Simulation summary

With PBEsol, we obtain for monoclinic Ni₅Pt (space group P2/m) an average DOS within approximately ±0.4 eV of the Fermi level of 1.516 states/eV per atom, a spin polarisation in the vicinity of the Fermi level of -54.73 %, a maximum zone-centre vibrational frequency of the computational cell of 296.4 cm-1 and a maximum local spin moment of 0.685 Bohr magnetons.

With PBEsol+SOC, we obtain for Ta3CrRu4 (space group Im-3m) a magnetic moment per atom of 0.48 μ_B/atom.